Simulation summary

monoclinic hafnium oxide (P21/c), rhodium incorporated on the hafnium sublattice, charge +1, spin 1, about C1 symmetry, nucleus: O with 1 Rh at 1.90 Å and 2 Hf at 2.12 Å, 1.9 Å from the atom with the most spin
functional: HSE
smallest-magnitude principal value of the ¹⁷O hyperfine tensor: 2.10 MHz
¹⁷O principal hyperfine coupling constant (middle by magnitude): 5.44 MHz
¹⁷O A-tensor eigenvalue of largest magnitude: -27.7 MHz
core-polarization contribution to the ¹⁷O isotropic hyperfine coupling constant: 6.67 MHz